Calculated properties

With HSE06 on r²SCAN+rVV10 geometries, we obtain for tetragonal (P42/nmc) Hf0.5Zr0.5O2 with Ga on 12.5% of the cation sites and Ta on 12.5% of the cation sites (stress-free, one quasi-random Hf12Zr12Ga4Ta4O64 cell) (remark: not checked against measurements) a theoretical band-gap energy (counting any defect levels) of 5.30 eV.

With HSE06 on r²SCAN+rVV10 geometries, we obtain for rutile-structured TiO₂ with Ti-site co-substitution of 2 Sc and 1 Mo per 8-f.u. supercell (stress-free orthorhombic cell (Imm2), most stable ordering examined) (remark: not checked against measurements) a theoretical band-gap energy of 3.39 eV.

Calculations on perovskite SrTiO₃:Nb,N (1 Nb_Ti + 1 N_O per 8 f.u.) (most stable configuration found, fully relaxed cell, P1 symmetry) with HSE06 on r²SCAN+rVV10 geometries (remark: not checked against measurements) yield a theoretical band-gap energy of 3.16 eV.

Calculations on antipolar orthorhombic (Pbca) HfO2 with Si on 12.5% of the cation sites, with the dopants filling adjacent cation planes in turn, normal to the polar phase's c axis (no applied stress or strain, modeled with a Hf₂₈Si₄O₆₄ cell) with HSE06 on r²SCAN+rVV10 geometries (remark: not checked against measurements) yield a theoretical band-gap energy (counting any defect levels) of 5.64 eV.

With HSE06 on r²SCAN+rVV10 geometries, we obtain for hexagonal wurtzite ZnO ((0001) film, equibiaxial strain +2%, lowest known unconstrained path from this search for polarization switching in 48 f.u.) a theoretical band-gap energy (at the transition state) of 2.60 eV.

With HSE06 on r²SCAN+rVV10 geometries, we obtain for Al- and F-doped o-ZrO₂ (Pca2₁), Al on 6.25% of cation sites and F on 3.12% of anion sites (zero stress, one Zr₃₀Al₂O₆₂F₂ special quasirandom structure (SQS)) (remark: not checked against measurements) a theoretical band-gap energy (counting any defect levels) of 5.57 eV.

With r²SCAN+rVV10, we obtain for HfO₂ (polar orthorhombic Pca2₁) doped with Be on 3.12% of the cation sublattice and charge-balanced by vacancies on 1.56% of O sites ((001) film, equibiaxial strain +2%, one SQS realization, cell contents Hf₃₁BeO₆₃) (remark: not checked against measurements) a theoretical band-gap energy (counting any defect levels) of 4.14 eV.

Calculations on antipolar orthorhombic (Pbca) Hf₀.₅Zr₀.₅O₂ doped with 3.12 cat.% Ca, charge-compensated by oxygen vacancies on 1.56% of the O sites (zero stress, one Zr₁₆Hf₁₅CaO₆₃ special quasirandom structure (SQS)) with r²SCAN (remark: not checked against measurements) yield a theoretical band-gap energy (counting any defect levels) of 4.36 eV.

With HSE06 on r²SCAN+rVV10 geometries, we obtain for t-ZrO₂:Gd (P42/nmc) with 6.25% Gd on the cation sublattice and 1.56% charge-compensating V_O on the O sublattice (zero stress, one Zr₃₀Gd₂O₆₃ special quasirandom structure (SQS)) (remark: not checked against measurements; 4f levels left out) a theoretical band-gap energy (counting any defect levels) of 5.65 eV.

Calculations on t-HfO₂:Y (P42/nmc) with 12.5% Y on the cation sublattice and 3.12% charge-compensating V_O on the O sublattice (on a (111) polar-phase template at +2% epitaxial strain, in its own energetically favored orientation, one Hf₂₈Y₄O₆₂ quasirandom configuration) with LDA (remark: not checked against measurements; the tetragonal cell is distorted, and is tetragonal only on average) yield a theoretical band-gap energy (counting any defect levels) of 4.15 eV.

Calculations on wurtzite-structure Al₀.₆₇Sc₀.₃₃N with 8.33% of its cation sites occupied by La ((0001) film, εxx = εyy = 0%, single SQS cell (Al₂₈Sc₁₆La₄N₄₈), lowest unconstrained switching pathway found, 48 f.u. switched) with HSE06 on r²SCAN+rVV10 geometries yield a theoretical band-gap energy (at the transition state) of 3.56 eV.

With PBEsol, we obtain for wurtzite AlN with Ga on 16.7% of the cation sites and La on 16.7% of the cation sites (stress-free, one quasi-random Al32Ga8La8N48 cell) (remark: the same calculation in HSE06 missed its lab check) a theoretical band-gap energy (counting any defect levels) of 2.00 eV.

Calculations on Zn-Ti codoped zincblende GaN with 16.7% and 16.7% of the cations replaced, respectively (zero stress, one Ga₃₂Zn₈Ti₈N₄₈ special quasirandom structure (SQS)) with r²SCAN+rVV10 (remark: the same calculation in HSE06 missed its lab check) yield a theoretical band-gap energy (counting any defect levels) of 2.04 eV.

With HSE06 on r²SCAN+rVV10 geometries, we obtain for α-PbO₂-structured TiO₂ with 3 Ga_Ti and 3 Ta_Ti substitutions in 8 formula units (single quasirandom supercell with P1 symmetry at zero stress) (remark: not checked against measurements; the α-PbO2-type cell's phonons weren't tested) a theoretical band-gap energy of 4.78 eV.

With HSE06, we obtain for wurtzite-structure Al₀.₇₅Sc₀.₂₅N with 16.7% of its cation sites occupied by Ga (zero stress, one Al₂₈Sc₁₂Ga₈N₄₈ special quasirandom structure (SQS)) (remark: this method missed its lab check) a theoretical band-gap energy (counting any defect levels) of 4.78 eV.

Calculations on the defect-pyrochlore polymorph of BaCeO₃ (stress-free, space group Fd-3m) with HSE06 on r²SCAN+rVV10 geometries (remark: not checked against measurements; the defect-pyrochlore cell's phonons weren't tested) yield a theoretical band-gap energy of 1.89 eV.

Calculations on an anatase TiO₂ supercell of 8 formula units with 1 Ti replaced by Mg and 1 O vacancy (most stable ordering identified (Cm), optimized at zero stress) with HSE06 on r²SCAN+rVV10 geometries (remark: not checked against measurements; the anatase cell is probably only metastable) yield a theoretical band-gap energy of 3.99 eV.

With HSE06 on r²SCAN+rVV10 geometries, we obtain for rutile TiO2 with 1 Al for Ti and 1 Ta for Ti in 8 formula units (lowest arrangement found, (001) film at +2% biaxial strain, space group Cm) (remark: not checked against measurements) a theoretical band-gap energy of 3.58 eV.

Calculations on perovskite SrTiO₃:La,Al (1 La_Sr + 1 Al_Ti per 4 f.u.) (lowest-energy arrangement considered, +1% biaxial epitaxial strain, (001) film, SG P1) with HSE06 on r²SCAN+rVV10 geometries (remark: not checked against measurements; for one orientation of the dopants) yield a theoretical band-gap energy of 3.45 eV.

With HSE06 on r²SCAN+rVV10 geometries, we obtain for HfO₂ (polar orthorhombic Pca2₁) doped with Be on 6.25% of the cation sublattice and charge-balanced by vacancies on 3.12% of O sites (0 GPa, one Hf₃₀Be₂O₆₂ quasirandom supercell, lowest of the unconstrained ferroelectric switching paths found, 32 formula units) a theoretical band-gap energy (at the transition state) of 6.00 eV.

Calculations on h-BN-like GaN with 8.33% Sc substitution on the cation sublattice, layers constrained to be planar (wz (0001) in-plane lattice, ε∥ = -3%, 1 SQS, Ga₄₄Sc₄N₄₈) with LDA (remark: the same calculation in HSE06 missed its lab check) yield a theoretical band-gap energy (counting any defect levels) of 1.87 eV.

Calculations on beryllium- and zirconium-codoped wurtzite GaN, with 8.33% and 8.33% of cation sites occupied, respectively (zero stress, one Ga₄₀Be₄Zr₄N₄₈ special quasirandom structure (SQS)) with HSE06 (remark: this method missed its lab check) yield a theoretical band-gap energy (counting any defect levels) of 3.23 eV.

Calculations on layered hexagonal (held flat) GaN with Sc on 41.7% of the cation sites (clamped to the wurtzite phase's (0001) plane at 0% biaxial strain, one quasi-random Ga28Sc20N48 cell) with PBEsol (remark: the same calculation in HSE06 missed its lab check) yield a theoretical band-gap energy (counting any defect levels) of 1.80 eV.

With LDA, we obtain for perovskite PbTiO3 ((001) film at +1% biaxial strain, space group Amm2) (remark: not checked against measurements) a theoretical band-gap energy of 1.76 eV.